First-principles data

A vacancy of Al in θ-Al2O3 (space group C2/m) (charge +2, spin 3/2, on the Al site with 4 O at a mean 1.77 Å, about C1 symmetry, nucleus: O with 3 Al at 1.76 to 1.84 Å, 7.68 Å from the atom with the most spin) was studied in hybrid DFT (HSE06) (remark: a lower, rearranged state exists; the state is in doubt; the ground state is unsure), where its Fermi contact hyperfine coupling a_iso of ¹⁷O equals -2.45 MHz, its anisotropic ¹⁷O hyperfine coupling constant b (A∥ = a + 2b) equals -1.71 MHz, its electric quadrupole interaction constant eQV_zz/h of O-17 equals 4.03 MHz, its η equals 0.24, its Voronoi spin population of the atom equals 0.026 electrons and its site-projected net spin of s character (PAW sphere) equals 0.001 electrons. Within r2SCAN on HSE06 geometries, manganese incorporated on the hafnium sublattice in monoclinic HfO2 (space group P2_1/c) (charge -2, spin 5/2, about C1 symmetry, nucleus: O with 3 Hf at 2.09 to 2.15 Å and 1 Mn at 2.44 Å, 2.44 Å from the atom with the most spin) (remark: in a test radical the isotropic part was over 25% off the all-electron value) is found to have a Fermi contact hyperfine coupling a_iso of ¹⁷O of -5.65 MHz and an anisotropic ¹⁷O hyperfine coupling constant b (A∥ = a + 2b) of -1.15 MHz. Nickel incorporated on the gallium sublattice in beta-Ga2O3 (space group C2/m) (charge 0, spin 1/2, on the Ga site with 6 O at a mean 2.00 Å, about C1 symmetry, nucleus: O with 3 Ga at 1.88 to 2.12 Å and 1 Ni at 1.97 Å, 1.97 Å from the atom with the most spin) was studied in r2SCAN on HSE06 geometries (remark: in a test radical the isotropic part was over 25% off the all-electron value), where its Fermi contact hyperfine coupling a_iso of ¹⁷O equals -17.1 MHz and its anisotropic ¹⁷O hyperfine coupling constant b (A∥ = a + 2b) equals -0.73 MHz. N on O's site in α-quartz SiO2 (space group P3221) (charge +1, spin 1, about C1 symmetry, nucleus: O with 2 Si at 1.59 to 1.63 Å, 2.57 Å from the atom with the most spin) was studied in PBEsol on HSE06 geometries (remark: HSE06, which gave the structure, may spread the hole too far), where its Fermi contact hyperfine coupling a_iso of ¹⁷O equals -9.73 MHz, its anisotropic ¹⁷O hyperfine coupling constant b (A∥ = a + 2b) equals -5.31 MHz, its electric quadrupole interaction constant eQV_zz/h of O-17 equals -4.45 MHz and its Voronoi spin population of the atom equals 0.074 electrons.